Calculated properties

We ran GGA-PBE on the (110) surface of zircon-type LuPO4 (I41/amd) (7.2 Å film) and found that its E$_{vac}$ − E$_{VBM}$ is 7.43 eV. We ran GGA-PBEsol on $\mathrm{Zr_{Ti}}$ in TiTaC$_2$ (R$\bar{3}$m, no. 166) (substitution level 1/7) and found that its density of electronic states g(E) within roughly 0.4 eV on either side of the Fermi level is 0.291 states/eV per atom. We ran GGA-PBE on RuNiGe$_2$ (P2$_1$, no. 4) and found that its cell volume per atom is 13.8 A^3/atom. We ran DFT-LDA on Rh$_2$CdPb$_2$Ge (Fmm2, no. 42) and found that its calculated VBM–CBM gap is 0.00 eV.